Calculated properties

Compound; Symmetry; System; Method; Remark; Result; lab value
Ir4Ni2Pd3; Immm; -; HSE06 hybrid DFT; -; "mean density of states in a window of roughly ±0.4 eV centred on EF 0.929 states/eV per atom; mixing enthalpy with respect to I4/mmm Ir4Ni5 and I4/mmm Ir4Pd5 29.18 meV atom⁻¹"; -
scheelite-type BaWO4; I41/a, no. 88; -; WC; -; enthalpy of formation -2.8 eV per atom; formation enthalpy -407.7 kcal/mol, or -2.947 eV/atom (298 K)
In3GaO6; R-3; Mg substituting for Ga (site 1 of 2), 1 in 4; HSE06 hybrid DFT; doubtful: it includes the strain energy of another functional's geometry; energy of substitution 1.3 eV; -
tetragonal Ta3In; P4/mmm, no. 123; -; SG4; -; "single-crystal elastic constant C13 126.7 GPa; single-crystal elastic constant C33 221.0 GPa; single-crystal elastic constant C44 106.5 GPa; Poisson's ratio (Hill) 0.293; polycrystalline longitudinal sound velocity 4.346 km s⁻¹; S-wave velocity of the polycrystalline material 2.352 km s⁻¹"; -
tetragonal Mn2AlSi; P4/mmm, no. 123; antimony replacing silicon, 1-in-8 replacement; DFT (PBEsol); -; "lattice parameter along the a axis 2.895 angstrom; lattice parameter c 5.625 angstrom; ⟨d⟩ from the doped site to its 8 NNs 2.493 angstrom; relative change in volume per atom 2.278 %"; -
monoclinic Mg2Cd3ZnSe6; Cm, no. 8; neutral magnesium vacancy (site 2 of 2), periodic cell with 36 atoms; r2SCAN0; -; "calculated widest DOS gap near the Fermi level EF 2.051 eV; largest local spin magnetic moment μ_spin 0.348 Bohr magnetons"; -
orthorhombic La2GeS5; Pbam, no. 55; -; optB88-vdW; doubtful: it includes the strain energy of another functional's geometry; enthalpy of formation -1.7 eV per atom; -
monoclinic InSbS; C2/m, no. 12; two-dimensional crystal, number of layers: 1; r2SCAN+D3(BJ); -; reciprocal of the direction-averaged inverse hole effective mass 1.052 m_0; -
trigonal Ta2WSe4Te2; P3m1, no. 156; arsenic replacing selenium (site 2 of 4), 1-in-16 replacement; r2SCAN+SOC; doubtful: the cell's symmetry or starting geometry may have kept it from a lower structure; mean density of states in a window of roughly ±0.4 eV centred on EF 0.495 states/eV per atom; -
monoclinic ScHfTe4; P2/m, no. 10; two-dimensional crystal, 3 layers thick; rVV10; -; cleaving energy 0.5 J/m2; -
tetragonal IrPt2Ni3Al6; P4mm, no. 99; neutral nickel vacancy (next to 8 Al), periodic cell with 48 atoms; DFT (PBEsol); -; mean density of states in a window of roughly ±0.4 eV centred on EF 0.373 states/eV per atom; -
2H-BaNiO3; P63/mmc, no. 194; -; r2SCAN meta-GGA; -; "lattice parameter along the a axis 5.649 angstrom; lattice parameter c 4.779 angstrom"; a = 5.635, c = 4.804 Å (hexagonal, powder X-ray diffraction)
tetragonal YZrBi; I4/mmm, no. 139; -; r2SCAN meta-GGA; -; volume per atom 27 Å³ per atom; -
Y2Au2In; P4/mbm; neutral Au vacancy, 30-atom cell, from the pure elements; r2SCAN meta-GGA; -; ΔEf 1.8 eV; -
monoclinic Co2Ni3Al2(100) surface; C2/m, no. 12; thickness t = 3.7 Å; PBEsol+DMFT; -; "long-time d-shell moment in the paramagnet (maximum over sites) 1.133 Bohr magnetons; instantaneous d-shell moment (maximum over sites) 1.643 Bohr magnetons; m*/m_band 3.423"; -
triclinic Ta2Nb2AsP7; P1, no. 1; -; DFT (PBEsol); -; "S-wave velocity of the polycrystalline material 3.922 km s⁻¹; elastic-constant Debye temperature TD 514.5 K"; -